compound & space group & functional & reflectance (λ = 450 nm) [%] & reflectance (λ = 550 nm) [%] & reflectance (λ = 633 nm) [%] & reflectance (λ = 650 nm) [%] \\
\hline
intermetallic RhIr$_{2}$ & P4/mmm, #123 & r²SCAN & 77 & 77 & 77 & 77 \\
intermetallic Mg$_{8}$Zn$_{2}$In & C2/m, #12 & r²SCAN & 84 & 83 & 83 & 83 \\
Sc4NiSi8 & Pmm2 & r²SCAN & 51 & 52 & 53 & 53 \\
Ti5Sn & P-62m & r²SCAN & 52 & 57 & 57 & 59 \\
intermetallic Ba$_{3}$Pt$_{2}$Ga$_{9}$ & Immm, #71 & r²SCAN & 54 & 55 & 58 & 58 \\
Ni2RuZnC & P4/mmm & r²SCAN & 42 & 58 & 59 & 59 \\
intermetallic TiCoIrAl & F$\bar{4}$3m, #216 & r²SCAN & 52 & 46 & 43 & 44 \\
intermetallic Ba$_{2}$Ag$_{2}$Zn$_{15}$ & R$\bar{3}$m, #166 & r²SCAN & 71 & 70 & 69 & 69 \\
intermetallic Ta$_{7}$Nb$_{5}$ & Immm, #71 & r²SCAN & 47 & 42 & 49 & 54 \\
lanthanum zinc nitride La$_{2}$ZnN$_{2}$ & I4/mmm, #139 & r²SCAN & 34 & 47 & 41 & 41 \\
intermetallic Sc$_{4}$Mg$_{3}$Co & P4/mmm, #123 & r²SCAN & 51 & 50 & 53 & 54 \\
Pd$_{8}$SiP$_{2}$ & C2/m, #12 & r²SCAN & 48 & 54 & 55 & 56 \\